DFT results

KLaTe2 [R-3m]; SCAN; net magnetic moment μ: 0.0 Bohr magnetons per atom
zinc iron indium oxide (ZnFeInO4) [P2/m]; r2SCAN+U; net magnetic moment μ: 0.0 Bohr magnetons per atom
yttrium scandium oxide (YSc3O6) [R3]; PBEsol; net magnetic moment μ: 0.0 Bohr magnetons per atom
scandium nickel ruthenium silicide (Sc6Ni8Ru8Si7) [Fm-3m]; r2SCAN; net magnetic moment μ: 0.0 Bohr magnetons per atom
Zn3Sb2P4 [P-1]; r2SCAN+rVV10; net magnetic moment μ: 0.0 Bohr magnetons per atom
gallium tin oxide (Ga2Sn2O3) [P2/m]; r2SCAN+rVV10; net magnetic moment μ: 0.0 Bohr magnetons per atom
chromium hafnium vanadium telluride (Cr3HfV2Te6) [P-31m]; r2SCAN+rVV10; net magnetic moment μ: 0.7 Bohr magnetons per atom
vanadium tungsten nitride (VWN3) [Cmcm]; r2SCAN; net magnetic moment μ: 0.0 Bohr magnetons per atom
chromium vanadium fluoride (CrVF8) [P21/c]; r2SCAN+U; net magnetic moment μ: 0.0 Bohr magnetons per atom
iron iodide (FeI) [F-43m]; r2SCAN+U+rVV10; net magnetic moment μ: 0.0 Bohr magnetons per atom
PdGeAs2 [P212121]; r2SCAN+rVV10; net magnetic moment μ: 0.0 Bohr magnetons per atom
Ni2SbP [P-6m2]; r2SCAN+rVV10; net magnetic moment μ: 0.0 Bohr magnetons per atom
FeScSb2O6 [P1]; r2SCAN+U+rVV10; net magnetic moment μ: 0.2 Bohr magnetons per atom
nickel palladium telluride (Ni2Pd6Te) [I4/mmm]; r2SCAN (remark: the magnetic order is undecided); net magnetic moment μ: 0.3 Bohr magnetons per atom
Ra5Pb2Po2Te2 [R-3m]; r2SCAN; net magnetic moment μ: 0.0 Bohr magnetons per atom
rock-salt MnO [Fm-3m]; r2SCAN+U; net magnetic moment μ: 0.0 Bohr magnetons per atom